First-principles data

According to r2SCAN+rVV10, Sn4S5 (I4/m) has a theoretical density of 4.87 g/cm³, a decomposition energy ΔEd (compound minus competing phases) of 105 meV per atom, a cohesive energy of 3.67 eV per atom and a DOS at EF of 0.37 per eV per atom. At the r2SCAN+rVV10 level, the (1 1 0) facet of Li2PdGe (F-43m) shows a WF of 3.89 eV. According to GW (G0W0@HSE06), wurtzite InSb (start: HSE06) has a calculated Eg of 0.39 eV. Experiment gives InSb (ZnS type, F-43m) a band gap of 0.17 eV (298 K). According to r2SCAN+rVV10, the (1 0 2) facet of Sc2RuCu (P4/mmm) has an E_surf of 1.87 J/m². At the a search for hops corrected in HSE06 (with a learned potential, which alone relaxed some or all structures) level, hematite (Fe2O3) (remark: here with no correction for the supercell's size) shows a HSE06-calculated migration energy Em of Cu_i along the easiest route of 1.544 eV. According to r2SCAN+rVV10, InNbO3 (R-3) (remark: no self-trapped carrier was found) has a self-trapped hole (STH) binding energy of 0.00 eV. At the r2SCAN+rVV10 level, RbSnBr3 (Pnma) shows a total magnetic moment per atom of 0.00 μ_B/atom. According to an optimally tuned hybrid (PBE-based), Sr3Sc4O9 (R3) has an optimally tuned short-range exact-exchange fraction of 26.8 % and a spread of the Wannier function used for tuning of 1.29 Å².